YbGeBr4 (#10) by r2SCAN+rVV10 => formation energy -1.37 eV per atom
LaGeSe3 (#14) by r2SCAN+rVV10 => quadrupole coupling size (Ge) 28.2 MHz, highest NQR line (Ge) 4.61 MHz
SrRhTeO6 (P-31c) by r2SCAN => shear modulus 46.8 GPa, Young's modulus 122 GPa, Poisson ratio 0.30, density 5.42 g/cm³, hydrostatic bulk modulus 94.9 GPa, universal anisotropy index 0.91
La3AlO (Pm-3m) by r2SCAN+rVV10 (remark: metallic, and in good metals electrons carry most of the heat) => electronic thermal conductivity by Wiedemann Franz at 300 K (r2SCAN) 32 W/(m K), bulk over shear modulus 1.73, longitudinal sound speed 4.63 km/s, transverse sound speed 2.65 km/s, mean sound speed 2.94 km/s, Debye temperature 298 K, minimum lattice thermal conductivity 0.64 W/(m K)
Ta2MnPt9 (#123) by r2SCAN => mean Bader charge (Ta) 1.87 e, mean Bader charge (Mn) 1.09 e, mean Bader charge (Pt) -0.54 e
ZrAu3 (#59) by r2SCAN => interband ε2 (0.5 eV) 42, interband ε2 (0.75 eV) 27, interband ε2 (1 eV) 28, interband ε2 (1.25 eV) 25, interband ε2 (1.5 eV) 21, interband ε2 (2 eV) 17
Ac2MgMnO6 (#225) by r2SCAN+U => calculated band gap 2.80 eV
NaCd2F5 (Cmcm) by r2SCAN => mean Bader charge (Na) 0.91 e, mean Bader charge (Cd) 1.50 e, mean Bader charge (F) -0.78 e
Sr2Pd4BiAs3 (#115) by r2SCAN => mean Bader charge (Sr) 1.43 e, mean Bader charge (Pd) -0.45 e, mean Bader charge (Bi) 0.23 e, mean Bader charge (As) -0.43 e
NaTiNbSe4 (Cm) by HSE06 => calculated band gap 0.30 eV
Hf2Pt2AlSb (#122) by r2SCAN => elastic constant (C11) 231 GPa, elastic constant (C12) 114 GPa, elastic constant (C13) 111 GPa, elastic constant (C33) 228 GPa, elastic constant (C44) 80.9 GPa, elastic constant (C66) 80.1 GPa
LaFeGa2 (Cmmm) by r2SCAN => field gradient Vzz (La) 6.51 ×10²¹ V/m², field gradient's asymmetry (La) 0.30, quadrupole coupling size (La) 32.4 MHz, highest NQR line (La) 6.89 MHz, field gradient Vzz (Fe) -6.46 ×10²¹ V/m², field gradient's asymmetry (Fe) 0.11
OsNF3 (#63) by r2SCAN+rVV10 => mean Bader charge (Os) 2.53 e, mean Bader charge (N) -0.71 e, mean Bader charge (F) -0.61 e
Ba2Ag3Ga4Sn (#115) by r2SCAN => mean Bader charge (Ba) 1.25 e, mean Bader charge (Ag) -0.58 e, mean Bader charge (Ga) -0.12 e, mean Bader charge (Sn) -0.26 e
Cu2ScGaO4 (#164) by r2SCAN => gap slope with pressure 33.3 meV/GPa, calculated gap slope with log volume -5.00 eV, calculated least direct gap slope with log volume -6.07 eV, hydrostatic bulk modulus 150 GPa
ZrCo2 (P63/mmc) by r2SCAN => site moments (Zr) -0.36 μB
Rb2TaBr4Cl2 (#12) by r2SCAN+rVV10 => mean electron effective mass 4.30 electron masses
Ti5Bi (#189) by r2SCAN => interband ε2 (3 eV) 17, interband ε2 (5 eV) 8.3
Cu2FeF6 (P21/c) by r2SCAN+U => distance to the next valence band of its spin 0.00 eV
Sr2Co2O5 (#8) by r2SCAN+U => electrons per atom (filled shells, Co 3d) 6.9, band centre from the valence band top (filled shells, Co 3d) -4.28 eV, electrons per atom (filled shells, O 2p) 5.2, band centre from the valence band top (filled shells, O 2p) -2.36 eV
Au6In (P4/mmm) by r2SCAN => formation energy -0.01 eV per atom
Ag2CdP2S6 (C2/c) by r2SCAN+rVV10 => elastic constant (C46) -0.5 GPa
C16H12N6O2 (#14) by r2SCAN+rVV10 => distance to the next valence band 0.00 eV
BaPd2Al2 (#139) by r2SCAN => bulk modulus 50 GPa